compound & space group & case & functional & distance from the Ge atom to its nearest neighbour, O (charge -2) [Å] & displacement of the Ge atom from the lattice site (charge -2) [Å] \\
\hline
PbZrO3 & Pbam & Ge on Zr's site & HSE06 & 1.95 & 0.36 \\